Simulation summary

crystal & symmetry & case & theory & remark & result \\
\hline
Co$_4$Pt$_5$Cu & P4/mmm & - & hybrid DFT (HSE06) & - & density of states within about 0.2 eV of the Fermi level 0.387 states/eV per atom; spin polarisation near the Fermi level -41.54 %; largest spin moment on one atom 2.375 μB \\
WMoIr2Co4 & Amm2 & +1% biaxial strain in the (001) plane & DFT (r2SCAN) & - & net moment 0.4 μB per atom \\
CdCo$_2$AsP & I4mm & - & MACE-MPA-0 (machine-learned potential) & without LO-TO splitting & top optical phonon 309 cm⁻¹ \\
ordered TiFeCoAl$_{0.5}$Ga$_{0.5}$ & P$\bar{4}$m2 & - & DFT (r2SCAN) & - & density 7.334 g/cm³; mean distance to the nearest neighbour 2.491 Å; lattice constant a 4.072 Å; lattice constant c 5.761 Å; mean distance from the Co site to its 8 nearest neighbours 2.494 Å \\